DFT results

We ran r2SCAN with HSE06 band edges on Mg-site Al (AlMg) in normal spinel dimagnesium titanate (Fd-3m) (remark: further charges may be stable) and found that its number of unpaired electrons (q = +1) is 0.00 and its number of unpaired electrons (q = 0) is 1.
We ran r2SCAN with HSE06 band edges on a B vacancy (VB) in orthorhombic MgB2C2 (Cmce) (on the 8f position with (x, y, z) = (0, 0.09, 0.22)) (remark: further charges may be stable) and found that its (−2/−1) CTL above the VBM is 1.68 eV, its (−2/−1) CTL below the CBM is 0.21 eV, its (−3/−2) CTL above the VBM is 1.88 eV and its (−3/−2) CTL below the CBM is 0.01 eV.
We ran r2SCAN with HSE06 band edges on Y vacancy in Y2O2(O2) (C2/m) (remark: further charges may be stable) and found that its (−3/−2) CTL above the VBM is 2.38 eV and its (−3/−2) CTL below the CBM is 3.36 eV.
When the (110) surface of cubic MoGa4 (Im-3m) (a half layer of Ga termination above MoGa2) is calculated with r²SCAN, the work function Φ is 4.52 eV.
We ran r2SCAN with HSE06 band edges on Zn vacancy in kesterite Cu2ZnGeS4 (I-4) (remark: further charges may be stable) and found that its number of unpaired electrons (q = -1) is 1 and its number of unpaired electrons (q = -2) is 0.00.
When Li in an interstitial position (Li_i) in wurtzite beryllium selenide (optimal growth conditions for forming the defect) is calculated with r2SCAN with HSE06 band edges, the midgap formation energy is 1.52 eV.
We ran r2SCAN+rVV10 on the (110) surface of tetragonal Cd4BeTe5 (I-4) (a half layer of Te termination above Cd) and found that its surface relaxation Δz of the outer Te atoms (relative to the slab center, outward positive) is 0.18 Å.
When a Ga-on-N antisite defect (GaN) in zinc-blende gallium(III) nitride (F-43m) is calculated with r2SCAN with HSE06 band edges (remark: further charges may be stable), the zero-phonon line for electron capture in charge state +2 is 1.68 eV, the relaxation energy E_rel (electron capture, initial charge +2) is 0.43 eV, the average vibrational quantum for electron capture by a centre of charge +2 is 53 meV, the HR factor S, lower limit (e⁻ capture, charge state +2) is 8.1, the classical barrier for electron capture by multiphonon emission at a center of charge +2 is 0.92 eV and the PL peak position for radiative electron capture by the +2 charge state is 1.25 eV.
When YAlSe3 (Ama2) is calculated with r2SCAN+rVV10, the E_exf is 10.2 meV/Å^2, the E_exf is 27 meV per atom, the exfoliation energy E_exf referenced to a more stable stacking sequence is 14.4 meV/Å^2, the single-layer ionization energy (IE) is 6.67 eV and the electron affinity of the monolayer is 4.35 eV.
When the (10-1) surface of K4Ti3S14 (C2/c) (ending in S over K) is calculated with r²SCAN, the γ_surf is 0.19 J/m^2.
When a Sn vacancy (VSn) in orthorhombic BeSnAsP (I212121) is calculated with r2SCAN with HSE06 band edges, the (0/+1) CTL above the VBM is 0.16 eV and the (0/+1) CTL below the CBM is 1.22 eV.
When interstitial F in BaAgTeF (P4/nmm) (in the growth that favours it most) is calculated with r2SCAN+rVV10 with HSE06 band edges, the defect formation energy ΔHD,q (q = +1, EF = EV) is 1.99 eV.
We ran r2SCAN with HSE06 band edges on trigonal ordered Ga0.5Al0.5N (P3m1) and found that its p-type pinning energy E_pin(p) − E_VBM is 0.31 eV and its n-type pinning energy below the conduction band minimum is -0.45 eV.
We ran r2SCAN with HSE06 band edges on Al on Sn's site in Ba2Sn3O8 (C2/m) (site 2a at 0 0 0) and found that its number of unpaired electrons (q = +1) is 0.00, its number of unpaired electrons (q = 0) is 1 and its number of unpaired electrons (q = -1) is 0.00.
When Bi-site Sn (SnBi) in monoclinic BiScS3 (P21/m) (optimal growth conditions for forming the defect) is calculated with r2SCAN+rVV10 with HSE06 band edges, the defect formation energy ΔHD,q (q = +1, EF = EV) is -0.28 eV, the defect formation energy ΔHD,q (q = 0, EF = EV) is 0.54 eV and the defect formation energy ΔHD,q (q = -1, EF = EV) is 1.41 eV.
When a Ge interstitial (Ge_i) in rhombohedral GST-124 (GeSb2Te4) (R3m) is calculated with r2SCAN+rVV10 with HSE06 band edges (remark: further charges may be stable), the (0/+2) CTL above the VBM is 0.31 eV and the (0/+2) CTL below the CBM is 0.09 eV.